{"formula": "monoclinic Zn2Lu2Cs3Cl13", "sg": "C2", "xc": "hybrid DFT (HSE06)", "calculated minimum direct band gap [eV]": 5.69}